First-principles data

formula & symmetry & system & functional & remark & result \\
\hline
coherent, periodic (111) multilayer of perovskite-phase BaTiO$_3$ and BaSnO$_3$ & - & alternating 2 and 2 cation layers, zero-stress cell, space group R-3m, pseudocubic axes a ≤ b ≤ c, single domain, 0 K, constant strain & r²SCAN+rVV10 with PBEsol's Born charges and ε∞ & this method missed its lab check; its symmetry isn't settled & lowest principal value of the static dielectric constant κ 39.1; intermediate principal component of the diagonalized static dielectric tensor 4280; highest principal value of the static permittivity tensor 4280 \\
vacant oxygen site near the boundary between the Al$_2$O$_3$ overlayer and indium-terminated InAs(001) & - & 4.5 Å into the amorphous Al2O3 from interface 2, the lower cation-terminated (001) face of InAs against Al2O3, at a site bonded to 3 Al & HSE & one site in one model; one charge is only metastable; this method missed its lab check; includes rebonding & configuration coordinate displacement ΔQ for the +1/0 transition 4.4 amu^½ Å \\
Re & P6$_3$/mmc & F hopping between interstitial positions, parallel to [001] (fastest direction), F$_2$ pressure of 1 bar, dilute-solution approximation, ignoring compound precipitation & PBEsol + harmonic transition-state theory on rescaled r²SCAN geometries and vibrations & not checked against measurements; reaching this path from the most stable site may cost more & log₁₀[Φ/(atoms m⁻¹ s⁻¹)] at 100 °C -24.2; log₁₀[Φ/(atoms m⁻¹ s⁻¹)] at 400 °C -5.5; log₁₀[Φ/(atoms m⁻¹ s⁻¹)] at 800 °C 3.2 \\
amorphous InGaZnO_x (In/Ga/Zn molar ratio 2/3/1) & - & In atom (neighbours O at 2.10, 2.10, 2.13 and 2.17 Å; nearest metal In at 3.25 Å; 2.25 Å from the defect) with the most spin in its sphere at an O vacancy holding one H (charge 0; as H on metal; the missing O was bonded to 2 In and 2 Ga; nearest metals Ga at 2.0 Å, In at 2.1 Å, Ga at 2.2 Å, In at 2.2 Å and Zn at 3.4 Å) & r²SCAN & a learned potential made the glass; it may ionize in a larger cell; this form is never the stable one in HSE06 & local s spin magnetization inside the PAW sphere 0.119 electrons; l = 1 projected spin population in the atom's PAW augmentation sphere 0.067 electrons; local d spin magnetization in the PAW sphere 0.005 electrons \\
amorphous ZrO2 on amorphous Al2O3 & - & interstitial H (charge -1; 5.2 Å into the amorphous ZrO2 from the interface; nearest its centre are H at 0.0 Å, Zr at 2.0 Å and Zr at 2.0 Å) in a stack & PBEsol on HSE06 geometries & atoms' shifts narrowly missed their lab check; one small model of the interface; includes a wider rearrangement of the stack & initial-state shift in the 1s binding energy of one oxygen atom caused by the defect centered 2.6 Å away -0.06 eV; initial-state O 1s core-level shift (CLS) in binding energy due to the defect for a single atom at 2.7 Å from its centre (lower in value of 2 inequivalent sites there) -0.12 eV; initial-state O 1s core-level shift (CLS) in binding energy due to the defect for a single atom at 2.7 Å from its centre (higher in value of 2 inequivalent sites there) 0.01 eV; initial-state shift in the 3d binding energy of one zirconium atom caused by the defect centered 2.8 Å away -0.04 eV; initial-state O 1s core-level shift (CLS) in binding energy due to the defect for a single atom at 3.2 Å from its centre (lower in value of 2 inequivalent sites there) -0.11 eV; initial-state O 1s core-level shift (CLS) in binding energy due to the defect for a single atom at 3.2 Å from its centre (higher in value of 2 inequivalent sites there) 0.04 eV \\
hcp Ru, (10-15)[1-210] symmetric tilt GB & - & 60-site bicrystal, 2.7 Å wide at its narrowest, GBs every 12 Å, 450 eV basis cutoff, strained along the GB normal at 0 K with lateral lattice constants fixed, ε = 0 at the pristine bicrystal length, positive = tensile & GGA-PBEsol & - & normal stress at 0% elongation 0.2 GPa; normal stress at 3% elongation 13.9 GPa; normal stress at 6% elongation 24.1 GPa; normal stress at 9% elongation 30.4 GPa; normal stress at 9.75% elongation 31.3 GPa \\
MgZnO$_2$ (Pmc21) with 6.25% of the O sites occupied by Cl (2.6×10²¹ cm⁻³) & - & ordered alloy, periodic array of neutral dopants, site beside 2 Mg and 2 Zn, at the undoped r2SCAN lattice, site symmetry m, no spin-orbit coupling & HSE06 on r²SCAN geometries & not checked against measurements; another form is close in energy, and other methods may prefer it & VBM energy of the doped crystal relative to the pristine VBM, after alignment at the host cores -0.130 eV; valence-band-edge spectral weight after doping 90 %; Cl share of the VB edge 1.5 %; CBM shift upon doping, with host-core alignment -0.215 eV; retained spectral weight at the conduction band minimum (CBM) 97 %; chlorine character of the conduction band edge 3.2 % \\
bilayer of GaSe-type Ga2SSe (Se-Ga-Ga-S from the bottom) on SnS2 in AbC AccA stacking & - & atomic planes listed from the bottom, A/B/C for anions, layers strained to share one in-plane unit cell & optB86b-vdW & not checked against measurements & electrostatic potential difference (vacuum above minus vacuum below) -123.1 mV; rigid-layer shear mode frequency 17.3 cm-1; interlayer breathing frequency ω$_{LB}$ in the rigid-layer model 30.2 cm-1 \\
bare InAs(110) surface & - & etch step SF4(g) → 2 F (each on 1 In) + SF2 (on 1 As) (SF4 breaking its S-F bond), lateral cell area of 1.57 nm² & transition-state theory on HSE06-D3(BJ)//r²SCAN+rVV10 & not checked against measurements; the saddle may be that of another motion & log10 of the reaction rate per free site (s⁻¹) from the gas at 1 Torr and 250 °C 4.4; log10 of the reaction rate per free site (s⁻¹) from the gas at 1 Torr and 600 °C 3.2; log10 of the rate constant of crossing the barrier in s⁻¹ from the start of the path, 25 °C 9.2; log10 of the rate constant of crossing the barrier in s⁻¹ from the start of the path, 250 °C 10.5; log10 of the rate constant of crossing the barrier in s⁻¹ from the start of the path, 600 °C 11.2 \\
Ga$_2$O$_3$ (amorphous) & - & Ga atom (with a share of the trapped electrons; neighbours O at 1.89, 1.90 and 1.93 Å; nearest metal Ga at 2.52 Å; 4.05 Å from the defect) at an O vacancy holding one H (charge -1; as H on metal; the missing O was bonded to 3 Ga; nearest metals Ga at 2.0 Å, Ga at 2.0 Å, Ga at 2.6 Å, Ga at 2.7 Å and Ga at 3.0 Å) & HSE06 on r²SCAN geometries & such values missed their lab check; a learned potential made the glass; metals trap two of the electrons & nuclear quadrupole coupling constant C_Q of ⁷¹Ga -19.5 MHz; quadrupolar asymmetry parameter η$_Q$ 0.55 \\
cobalt silicide CoSi$_2$ & Fm-3m & cleavage along a (111) plane doped with Al at Co sites, C1 fluorite type, Al density 2.05 nm⁻² (1/4 planar primitive cells), cell kept neutral, split between atomic planes 1.53 Å apart, Si as the outermost layer on each side & PBEsol on rescaled r²SCAN geometries & not checked against measurements & relaxed ΔW$_{sep}$ per Al atom (bulk-to-surface E$_{seg}$, negative if embrittling) -1.17 eV; relaxed (W$_{sep}$ − W$_{sep}$,pure)/W$_{sep}$,pure -11.2 %; ideal work of separation to form two relaxed surfaces 3.04 J/m² \\
MoO$_3$ overlayer on Mo(111) & - & simulation cell of 1.2 nm² in the surface plane & rev-vdW-DF2 & - & work function at an adsorbate density of 3.3 nm⁻² 5.59 eV; average net Bader charge on each adsorbate at 3.3 nm^-2 -1.60 e; work function at an adsorbate density of 4.2 nm⁻² 5.50 eV; average net Bader charge on each adsorbate at 4.2 nm^-2 -1.45 e \\
bare cubic TaN(100), distorted & - & surface Ta atom (bonded to 5 N, and to C of the adsorbate; 0.6 Å below the adsorbate-free surface's top heavy atom; one of 2 alike) beside intact adsorbed benzene, coverage 0.65 per nm² & r²SCAN on r²SCAN+rVV10 geometries & the thin slab distorts; the surface is metastable, as it has a lower form & ground-state QTAIM charge of Ta 1.94 e; final-state partial charge on Ta from Bader analysis, including the charge of the core hole 1.42 e; spread of the Ta 4f7/2 initial-state shifts across like atoms (highest minus lowest) 0.09 eV \\
In-Ga-O in the amorphous phase (In:Ga at. ratio 3:1) & - & Ga atom (bonded to 4 O; 4.00 Å from the defect) at an O vacancy (charge +2; the missing O was bonded to 2 In and 1 Ga; nearest metals In at 2.3 Å, Ga at 2.3 Å, In at 2.4 Å, Ga at 3.2 Å and In at 3.4 Å) & LAK on r²SCAN geometries & such values missed their lab check; a learned potential made the glass; includes a lasting rearrangement of the glass & nuclear quadrupole coupling constant C_Q of ⁷¹Ga 20.7 MHz \\
the reactant complex of the gas-phase protolysis Ru(Me-amd)2(CO)2 + CH3CH(CH3)OH → Ru(CH3CH(CH3)O)(Me-amd)(CO)2 + HMe-amd & - & singlet; HMe-amd: N,N'-dimethylacetamidine, Me-amd: N,N'-dimethylacetamidinate & ωB97X-D3(BJ) & - & r_Ru–N (bond cleaved in the reaction) 2.09 angstrom; Mayer bond order for the ruthenium–nitrogen bond that undergoes cleavage in the reaction 0.92; r_H–O (bond cleaved in the reaction) 0.97 angstrom; Mayer bond order for the hydrogen–oxygen bond that undergoes cleavage in the reaction 0.91; ruthenium–oxygen distance for the bond that the reaction forms 4.16 angstrom; Mayer bond order of the new Ru–O bond made by the reaction 0.00 \\
the aqueous reaction HCl + Hf(OH)3(NHHfF3) → HfF3Cl + Hf(OH)3(NH2) & - & undissociated molecules at 1 mol/L in pure water, no explicit solvent & PBE0-D3(BJ)/SMD//B3LYP-D4 & checked against only a few measurements & Δ$_r$G(25 °C) -71.5 kJ/mol \\